First-principles data

Within MACE-MPA-0 (machine-learned potential), TaMoAs2 (P-3m1) is found to have a lowest optical phonon frequency at Γ (imaginary shown as negative) of 120.4 cm-1.
Within rVV10, monoclinic Si(110) (C2/m) (10.8 Å thick hydrogen-passivated film) (remark: doubtful: it includes the strain energy of another functional's geometry) is found to have a surface formation energy with respect to the bulk and H2 molecules of 0.141 J/m².
Li replacing Au (LiAu) in hexagonal SnInAu (P63mc) (1 in every 8 substituted) was studied in DFT (r2SCAN), where its unit cell dimension a equals 4.533 Å, its c lattice constant equals 8.184 Å, its ⟨d⟩ from the doped site to its 7 NNs equals 2.989 Å and its per-atom volume change ΔV/V_0 equals -0.217 %.
C replacing B (CB) in hexagonal Co3ZrB2 (P6/mmm) (1 in every 12 substituted) was studied in r2SCAN+SOC, where its electronic density of states near the Fermi level (within about 0.4 eV) equals 0.486 states/eV per atom.
Hg substituting for Ga in Pt3GaO8 (R-3m) (1 in 4) was studied in DFT (LDA), where its electronic density of states near the Fermi level (within about 0.4 eV) equals 0.551 states/eV per atom.
The (10-10) surface of MnNiSe2 (P-3m1) (6.3 Å film) was studied in hybrid DFT (HSE06) (remark: doubtful), where its net magnetization equals 0.75 μB/atom.
tetragonal Al3Co2Rh(110) (P4/mmm) (thickness t = 6.1 Å) was studied in DFT (PBEsol) (remark: doubtful), where its net magnetization equals 0.00 μB/atom.
A neutral vacancy on the As sublattice (VAs) (site 2 of 2) in monoclinic Nb3TaAs2P2 (C2) (32-atom cell, chemical potentials of the pure elements) was studied in r2SCAN+SOC (remark: doubtful: it includes the strain energy of another functional's geometry), where its defect formation energy equals 4.11 eV.
Within r2SCAN+SOC, Ni substituting for Cu in TaPtCu4 (F-43m) (6.25% Ni) (remark: doubtful: the average over energy may be far from the value at the Fermi level itself, and can even change the other way) is found to have an electronic density of states near the Fermi level (within about 0.4 eV) of 0.449 states/eV per atom.
monoclinic SnAl2GaRhSc3Ge (Pm) was studied in DFT (r2SCAN), where its mean atomic volume equals 18.3 Å³ per atom.
Within DFT (PBEsol), the (100) surface of UBiTe (P4/nmm) (10.9 Å film) is found to have a net magnetization of 0.87 μB/atom.
Within DFT (r2SCAN), Na replacing Li (NaLi) in LiNbO3-type TaLiO3 (1 in every 8 substituted) is found to have a unit cell dimension a of 5.192 Å, a c lattice constant of 13.78 Å, a ⟨d⟩ from the doped site to its 6 NNs of 2.305 Å and a per-atom volume change ΔV/V_0 of 2.042 %.
Within hybrid DFT (HSE06), Sn substituting for Ge in Cs2GeSb2 (C2/c) (1 in 6) (remark: doubtful: it includes the strain energy of another functional's geometry) is found to have a substitutional energy of -0.25 eV.
Within DFT (LDA), tetragonal Ga2WHf2(100) (P4/mbm) (thickness t = 3.4 Å) (remark: doubtful: it includes the strain energy of another functional's geometry) is found to have a surface energy of 2.65 J/m².
Within hybrid DFT (HSE06), Zn replacing Pd (ZnPd) in orthorhombic PdZrSi (Pnma) (1 in every 8 substituted) is found to have a computed HOMO-LUMO energy gap ΔE_HL of 0.000 eV.
orthorhombic Mo2NiCrB2 (Pnc2) was studied in PET-OMat-S (machine-learned potential), where its bulk modulus B_0 equals 258 GPa.
orthorhombic Ga3BNP3 (Amm2) was studied in vdW-DF3-opt2, where its computed HOMO-LUMO energy gap ΔE_HL equals 0.154 eV.
Within DFT (r2SCAN), the (001) surface of Ag4Cu (P4/nmm) (19.1 Å film) is found to have an average nearest-neighbor distance of 2.751 Å, a height difference between the highest and lowest nuclei in the film of 17.06 Å and a smallest interatomic separation of 2.647 Å.
rhombohedral Sn4AgRh2 (R-3m) was studied in DFT (PBEsol), where its electronic density of states near the Fermi level (within about 0.2 eV) equals 0.415 states/eV per atom, its G_VRH equals 33.86 GPa, its Hill-averaged Young's modulus equals 91.60 GPa, its single-crystal elastic constant C11 equals 137.4 GPa, its single-crystal elastic constant C12 equals 93.85 GPa and its single-crystal elastic constant C13 equals 73.16 GPa.
A neutral vacancy on the La sublattice (VLa) in tetragonal LaCaSe2 (P4/mmm) (supercell of 32 atoms) was studied in r2SCAN+SOC, where its electronic density of states near the Fermi level (within about 0.4 eV) equals 0.290 states/eV per atom.
Within rev-vdW-DF2, rhombohedral AlCl3 (R-3) is found to have a frequency of the highest optical mode at Γ in the computed cell of 435.8 cm-1.
Within hybrid DFT (HSE06), Te replacing S (TeS) in tetragonal Na2FrAsS4 (I-42m) (1 in every 16 substituted) is found to have a substitutional energy of 0.71 eV.
Within HISS, rhombohedral Al3GaInSb5(11-20) (R3m) (thickness t = 4.4 Å) (remark: doubtful: it includes the strain energy of another functional's geometry) is found to have a surface energy of 0.50 J/m².
A neutral vacancy on the Au sublattice (VAu) (site 1 of 4) in monoclinic BiCu4Au8 (C2/m) (supercell of 26 atoms) was studied in DFT (r2SCAN), where its average outward movement of the atoms coordinating the defect site equals -0.066 Å and its largest host-atom relaxation distance equals 0.652 Å.
WMo6 (I4/mmm) was studied in DFT (r2SCAN), where its unit cell dimension a equals 3.152 Å and its c lattice constant equals 22.08 Å.
rhombohedral PdRh2Ru (R-3m) was studied in DFT (PBEsol), where its θ_D^el equals 471.4 K.
A (100) thin film of Co2Ge (roughly 7 Å in thickness, outermost Co sites occupied by Ni) was studied in HISS, where its computed bandgap energy equals 0.00 eV.
The (10-10) surface of La3IrNi2Sn3 (P-62m) (6.4 Å film) was studied in DFT (PBEsol), where its electronic density of states near the Fermi level (within about 0.2 eV) equals 0.819 states/eV per atom.
Within DFT (r2SCAN), orthorhombic Sn2Lu(001) (Cmcm) (thickness t = 8.5 Å) is found to have a work function φ of 4.02 eV.
monoclinic Pb2SrO2Cl2 (C2/m) was studied in r2SCAN+rVV10, where its unit cell dimension a equals 13.25 Å, its lattice constant b equals 3.880 Å and its c lattice constant equals 8.109 Å.
A neutral vacancy on the S sublattice (VS) (site 1 of 3) in trigonal TiZr2S6 (P-3m1) (36-atom cell, chemical potentials of the pure elements) was studied in BEEF-vdW (remark: doubtful: it includes the strain energy of another functional's geometry), where its defect formation energy equals 1.91 eV.
Within AM05, hexagonal Al3CuMg3Ge2(10-10) (P-62m) (thickness t = 5.8 Å) is found to have an electronic density of states near the Fermi level (within about 0.2 eV) of 0.567 states/eV per atom.